First-principles data

[LDA] Ge3Si [P-6m2], +1% uniaxial strain parallel to [0001] (remark: doubtful: the gap is so narrow that the bands may be crossed or inverted): computed minimum direct energy gap = 0.536 eV